{"formula": "FeSi-type OsSi", "sg": "P213", "xc": "HSE06", "formation energy per atom [eV per atom]": -0.52, "experiment": "formation enthalpy = -0.338 eV/atom (298 K)"}
{"formula": "PaPb3", "sg": "Pm-3m", "xc": "r2SCAN", "formation energy per atom [eV per atom]": -0.11}